According to GGA-PBEsol, KNaH2O2 (Pm) has a mean distance from K to its 15 nearest neighbours of 2.918 Å. According to HSE, a 2D sheet of BN (remark: doubtful: the step to a band edge, which was taken from another method's bands, may not hold here) has a calculated band gap of 5.64 eV. According to PBEsol0, SiGe (I-4m2) (3 + 3 superlattice) (remark: doubtful: differences from other cells or methods may come from unequal k-meshes, smearings or other settings) has a calculated band gap of 1.66 eV. As measured, Si0.5Ge0.5 (alloy, amorphous) has an optical gap of 1.45 eV (film, hydrogenated a-Si,Ge:H, about 50 at.% Ge, glow discharge, Tauc plot). At the HSE06@PBE level, a 2D sheet of GaInSSe shows a calculated smallest direct gap of 2.764 eV. At the GGA-PBE level, GaInAlP2As (Pmm2, no. 25) (2/2 superlattice) shows a hole mass (harmonic mean over directions) of 0.185 m_e. According to GGA-PBE, ordered PdGe0.5Si0.5 (Pmn21, no. 31) has a density of states within about 0.4 eV of the Fermi level of 0.299 states/eV per atom. According to GGA-PBE, HfWO4 (Cmmm, no. 65) has a volume of 12.2 Å³ per atom. According to HSE, a 2D sheet of Ge2SbBiSe5 has a calculated smallest direct gap of 1.087 eV. According to GGA-PBEsol, Sn2NiCoCu4 (C2/m, no. 12) (2/2 superlattice) (remark: doubtful) has a largest spin moment on one atom of 0.336 μB. At the GGA-PBEsol level, Pt2Co4IrPd (P2/c, no. 13) (2/2 superlattice) shows a density of 14.94 g/cm³, a mean distance to the nearest neighbour of 2.590 Å, a lattice constant a of 4.585 Å, a lattice constant b of 5.292 Å, a lattice constant c of 8.610 Å and a β of the conventional cell of 100.3 °. At the GGA-PBEsol level, ordered CaTe0.5Se0.5 (P4/mmm, no. 123) (3/3 superlattice) shows a density of 4.193 g/cm³, a mean distance to the nearest neighbour of 2.962 Å, a lattice constant a of 4.321 Å, a lattice constant c of 18.24 Å, a mean distance from Te to its 6 nearest neighbours of 3.091 Å and a mean distance from Se to its 6 nearest neighbours of 3.011 Å. According to rSCAN, InGaAl4P2As4 (Pmm2) (1 + 1 superlattice) has a calculated band gap of 1.79 eV. At the GGA-PBE level, GaAlP2O8 (C2, no. 5) (1/1 superlattice) shows a mean electron mass of 0.58 electron masses. At the GGA-PBE level, NbTaAsP (Pmn21, no. 31) (2/2 superlattice) shows a volume of 16.8 Å³ per atom. According to PBE+D3(BJ), a 2D sheet of GeSe2 (180°-twisted bilayer with Se directly above non-interfacial Se) has a density of states within about 0.2 eV of the Fermi level of 0.256 states/eV per atom and a binding energy of the two layers of 0.385 J/m². At the LDA level, a 2D sheet of WS2 shows an ionization potential of 5.95 eV. According to LDA, NiPtCoMn (Pmmm, no. 47) has a net moment of 1.20 μB per atom. At the GGA-PBE level, SbNbC2 (P63mc, no. 186) (remark: doubtful: it includes the strain energy of another functional's geometry) shows an energy of formation of 0.65 eV per atom. At the AM05 level, ordered In0.5Ga0.5Sb (P3m1, no. 156) (4/4 superlattice) (remark: doubtful: it includes the strain energy of another functional's geometry) shows an energy of formation of -0.10 eV per atom. According to LDA, HfZrSe2Te2 (C2/m) (2 + 2 superlattice) has a volume of 25.6 Å³ per atom. According to LDA, NbMoSe4 (Cm) has a calculated band gap of 0.00 eV. According to HSE, Li2TaNbO6 (R3) has a calculated band gap of 4.97 eV. According to PET-OMat-S (machine-learned potential), CoMnFe2B4 (Pm, no. 6) (1/1 superlattice) has a bulk modulus of 250 GPa. At the GGA-PBEsol level, TiVC2 (R-3m, no. 166) (remark: doubtful: it includes the strain energy of another functional's geometry) shows an energy of formation of -0.78 eV per atom.